Simulation summary

crystal  system  functional  remark  QCC C_Q for In-115 [MHz]  η (EFG)
amorphous InGaZnO4 of low density (5.24 g/cm³)  In atom (neighbours O at 2.06, 2.07, 2.11 and 2.30 Å; H at 1.79 Å; nearest metal Ga at 3.04 Å; 1.79 Å from the defect) at an O vacancy holding two H (charge +2; as one H on metal and a hydroxyl; the missing O was bonded to 2 In and 2 Zn; nearest metals In at 2.0 Å, In at 2.2 Å, Zn at 2.2 Å, Zn at 2.3 Å and Ga at 3.4 Å)  r2SCAN  such values missed their lab check, which had only other elements; a learned potential made the glass  -150  0.47